## cleavage of the Ge–O bond by aqueous HF2⁻ in the GeF3-OGe(OH)3 cluster model of GeO2, 3 extra explicit H2O, [etchant] = 1 M, associative pathway
r²SCAN-D4/SMD//B3LYP-D4 results
remark: this method missed its lab check
Gibbs energy of the reactant complex relative to the separated reactants (25 °C): 4.2 kJ/mol
Gibbs energy of the first intermediate relative to the separated reactants (adduct, 25 °C): -68.2 kJ/mol
Gibbs energy of the second transition state relative to the separated reactants (Ge-O forms, 25 °C): -61.3 kJ/mol
Gibbs energy of the second intermediate relative to the separated reactants (adduct, 25 °C): -96.5 kJ/mol
Gibbs energy of the third transition state relative to the separated reactants (Ge-O breaks and 3 H transfers, 25 °C): -58.1 kJ/mol
Gibbs energy of the product complex relative to the separated reactants (25 °C): -111.5 kJ/mol

## amorphous InGaZnO_x (In/Ga/Zn molar ratio 1/2/1), In atom (neighbours O at 2.05, 2.10, 2.13, 2.16, 2.28 and 2.51 Å; nearest metal Ga at 2.81 Å; 4.12 Å from the defect) at interstitial H (charge 0; as unbonded H; nearest metals Zn at 2.3 Å, Ga at 2.5 Å, Zn at 2.7 Å, Ga at 2.7 Å and In at 2.7 Å)
LAK on r²SCAN geometries results
remark: a learned potential made the glass; the isotropic part lacks core polarization; this form is never the stable one in HSE06
isotropic ¹¹⁵In hyperfine coupling: 135 MHz
principal ¹¹⁵In hyperfine value (smallest in size): 125 MHz
principal ¹¹⁵In hyperfine value (middle in size): 126 MHz
principal ¹¹⁵In hyperfine value (largest in size): 154 MHz

## AlN (wurtzite), B content 16.7% and Gd content 16.7% of cation sites, fully relaxed, single Al32B8Gd8N48 SQS
HSE06 results
remark: this method missed its lab check; 4f levels left out
calculated band gap (counting any defect levels): 3.37 eV

## adsorbed Hf atom on Al/Hf-terminated HfAl(111) (CrB type), non-reconstructed surface, lowest-γ termination
PBEsol results
remark: the same calculation in r2SCAN missed its lab check on pure metals' adatoms; its lowest form is Hf on Al's site plus Al adatom; a lower path may exist
migration barrier (across [10-1]): 1.68 eV
activation energy of diffusion, formation plus migration (across [10-1], stoichiometric crystal at 300 °C): 2.81 eV
migration barrier counted from the lowest metastable state on its path (across [10-1]): 1.38 eV
saddle-point energy relative to the unreconstructed defect (across [10-1]): 1.37 eV

## Al2O3 on Al0.25Ga0.75N(0001), Ga atom (bonded to 4 N at 1.95 to 1.97 Å; 1.6 Å into the Al0.25Ga0.75N from the interface at the N face (000-1) of Al0.25Ga0.75N) in a stack
HSE06 ΔSCF results
remark: atoms' shifts narrowly missed their lab check; one small model of the interface; the glass has partly ordered
core-level Ga 2p binding-energy shift (relative to the mean line inside the Al0.25Ga0.75N): 0.07 eV

## amorphous InGaZnO_x (In/Ga/Zn molar ratio 1/3/2), In atom (with a share of the trapped electrons; neighbours O at 2.28, 2.31, 2.48 and 2.55 Å; nearest metal Zn at 3.18 Å; 3.47 Å from the defect) at interstitial H (charge -1; as a hydroxyl; nearest metals Zn at 2.2 Å, Ga at 2.5 Å, Ga at 2.7 Å, In at 2.8 Å and Ga at 3.0 Å)
LAK ΔSCF on r²SCAN geometries results
remark: not checked against measurements; a learned potential made the glass; it may ionize in a larger cell; metals trap two of the electrons, and in HSE06 such forms are almost never as stable as charge +1; includes a lasting rearrangement of the glass; without the cell's charged background, about 0.2 eV higher per unit of positive charge
core-level In 3d binding-energy shift (relative to its element's mean in the defect-free film): -0.81 eV

## bare Ru(0001) slab, Si atom (bonded to O and 3 C) of intact adsorbed SiMe3(OEt), 0.99 nm⁻² coverage
r²SCAN ΔSCF on r²SCAN+rVV10 geometries results
remark: its lab check passed, but had no case like this; at best metastable, as a reacted form is lower; the hole is probably overscreened in this small cell
core-level Si 2p3/2 binding energy (from the Fermi level, calibrated to one measured line): 101.35 eV

## a-InGaZnO4 at a low density of 5.53 g/cm³, Ga atom (neighbours O at 1.83, 1.83 and 1.86 Å; H at 1.67 Å; nearest metal In at 3.02 Å; 1.67 Å from the defect) at an O vacancy holding one H (charge +1; as H on metal; the missing O was bonded to 2 In, 1 Ga and 1 Zn; nearest metals Ga at 1.7 Å, Zn at 2.0 Å, In at 2.6 Å, In at 2.9 Å and Ga at 3.2 Å)
HSE06 on r²SCAN geometries results
remark: such values missed their lab check; a learned potential made the glass
quadrupole coupling C_Q of ⁷¹Ga: -16.0 MHz
field-gradient asymmetry η: 0.63